DFT results

Q: What does r²SCAN give for ZrPdAl intermetallic [Amm2]?
A: The shear modulus μ is 79 GPa and the Young's modulus is 200 GPa.

Task: estimate the r²SCAN result for barium tin oxide (Ba3SnO4) [P21/c].
Answer: shear modulus μ 24 GPa and Young's modulus 62 GPa

Task: estimate the r2SCAN+rVV10 result for Ge2SeTe [R-3m].
Answer: shear modulus μ 49 GPa and Young's modulus 114 GPa

Task: estimate the r2SCAN+U result for ZnNi2O4 [I41/a].
Answer: shear modulus μ 69 GPa and Young's modulus 185 GPa

Q: What does r²SCAN give for palladium tin selenide (Pd5SnSe2) [I4/mmm]?
A: The shear modulus μ is 27 GPa and the Young's modulus is 66 GPa.

Q: What does r²SCAN give for L12 MnNi3 [Pm-3m]?
A: The shear modulus μ is 100 GPa and the Young's modulus is 256 GPa.

Q: What does r²SCAN give for Cu3TaTe4 (copper tantalum telluride) [P-43m]?
A: The shear modulus μ is 23 GPa and the Young's modulus is 57 GPa.

Task: estimate the r²SCAN result for niobium nickel silicide (Nb48NiSi15) [P1].
Answer: shear modulus μ 74 GPa and Young's modulus 197 GPa

Q: What does r²SCAN give for Tb2FeCo2 intermetallic [Cmce]?
A: The shear modulus μ is 21 GPa and the Young's modulus is 58 GPa.

Task: estimate the r2SCAN+rVV10 result for calcium silver aluminum germanide (Ca3AgAl3Ge2) [P-62m].
Answer: shear modulus μ 41 GPa and Young's modulus 98 GPa

Q: What does r²SCAN give for V2Fe3Pt3 intermetallic [Pmmm]?
A: The shear modulus μ is 103 GPa and the Young's modulus is 261 GPa.

Q: What does r2SCAN+D4 give for HfTeSe4 [P2/m]?
A: The shear modulus μ is 19 GPa and the Young's modulus is 47 GPa.

Q: What does r2SCAN+rVV10 give for Ge2I6Pb [P-31m]?
A: The shear modulus μ is 8 GPa and the Young's modulus is 21 GPa.

Q: What does r2SCAN+rVV10 give for AgClSb2Te3 [P21/m]?
A: The shear modulus μ is 14 GPa and the Young's modulus is 36 GPa.

Task: estimate the r2SCAN+rVV10 result for potassium lead selenide (KPb15Se16) [Im-3m].
Answer: shear modulus μ 24 GPa and Young's modulus 63 GPa

Q: What does r²SCAN give for D022-Ga3Ti?
A: The shear modulus μ is 84 GPa and the Young's modulus is 202 GPa.